First-principles data

Within transition-state theory on rev-vdW-DF2//r²SCAN+rVV10, the reaction Ge2H6(g) + Cl* → GeH3* + GeH3Cl(g) (exchange with a surface group; the two bonds swap partners) at a surface Si atom that is rebonded to a step on Cl-covered Si(001)-2×1 with rebonded SB steps (4.73 nm² cell) (remark: not checked against measurements) is found to have a log10(rate/s⁻¹) per free site from the gas at 1 Torr, 400 °C of -12.0, a log10(rate/s⁻¹) per free site from the gas at 1 Torr, 600 °C of -8.9, a log10(rate/s⁻¹) per free site from the gas at 1 Torr, 800 °C of -6.8, a log10(rate/s⁻¹) per free site from the gas at 1 Torr, 1000 °C of -5.4, a lg(k/s⁻¹), adsorbed state → TS, at 400 °C of -3.0 and a lg(k/s⁻¹), adsorbed state → TS, at 600 °C of 0.4.